First-principles data

Mo3CP2(10-10) surface (R32, rhombohedral), 7.8 Å film / PBEsol / density of states within about 0.2 eV of the Fermi level: 0.610 states/eV per atom
Nb3CN2 (P-6m2) / PBE / volume: 11 Å³/atom
MgSnBi2 (R3m, rhombohedral) / AM05 (remark: doubtful: it includes the strain energy of another functional's geometry) / formation energy: 0.1 eV/atom
AlPS4 (I-4, tetragonal), neutral sulfur vacancy defect (VS), 30-atom cell, from the pure elements / r2SCAN / formation energy: 1.9 eV
ordered AlAs0.5Sb0.5 (P3m1, trigonal) / PBE / volume: 27 Å³/atom
CrPt3Se8 (P2/m, monoclinic), nanosheet, 2 layers / rev-vdW-DF2 / density of states within about 0.2 eV of the Fermi level: 0.291 states/eV per atom / spin polarisation near the Fermi level: 40.90 % / largest spin moment on one atom: 2.729 μB
TeSe5 (C2, monoclinic) / r2SCAN+D3(BJ) / mean distance from Te to its 2 nearest neighbours: 2.596 Å / mean distance from Se to its 2 nearest neighbours: 2.434 Å
Ti2WSi6 (C222, orthorhombic), neutral titanium-on-tungsten antisite (TiW), 36-atom cell / optB88-vdW / density of states within about 0.4 eV of the Fermi level: 0.309 states/eV per atom
Ta2NbP3 (P-62m), (10-10) surface, 19.7 Å film / r2SCAN / mean distance to the nearest neighbour: 2.512 Å / distance between the film's outermost nuclei: 18.49 Å / shortest distance between two atoms: 2.447 Å
SnPtS4 (P2/m, monoclinic), nanosheet, 2 layers / r2SCAN / computed smallest direct gap: 1.590 eV
MoWV2O8 (P1, triclinic) / SCAN / density of states within about 0.4 eV of the Fermi level: 0.386 states/eV per atom
B2 MgY(110) surface, 16.1 Å film / PBE / surface energy: 1.0 J/m2